crystal & case & functional & remark & result \\
\hline
elementary step CH$_{3}$CH$_{2}$OH* → CH$_{2}$CH$_{2}$OH* + H* over Ru(0001) in the presence of 1.3 adsorbed PhEt molecules per nm² & 1.59 nm² cell, PhEt: ethylbenzene & rev-vdW-DF2 & this method missed its lab check on clean surfaces' barriers & activation barrier from the adsorbed reactant 0.84 eV; reverse activation barrier from the separately adsorbed products 0.93 eV \\
bond scission of adsorbed SiFN(CH$_{3}$)$_{2}$ that gives N(CH$_{3}$)$_{2}$* and SiF* on the Si-terminated (10$\bar{1}$2) surface of TaSi$_{2}$ & - & RPBE//rev-vdW-DF2 & - & activation barrier from the adsorbed reactant 0.30 eV \\
the reaction cyclo[CH2CH2CH2CH2CH]* → cyclo[CH2CH2CH2CHCH]* + H* on Mo(111) & - & optB88-vdW//rev-vdW-DF2 & the same calculation in rev-vdW-DF2 missed its lab check & activation barrier from the adsorbed reactant 0.32 eV \\
reaction SiHCH3(a) → SiCH3(a) + H(a) on RhSi(011) in the MnP structure with Si termination (axes b < a < c) & - & r²SCAN+rVV10//rev-vdW-DF2 & the same calculation in rev-vdW-DF2 missed its lab check & activation barrier from the adsorbed reactant 0.35 eV \\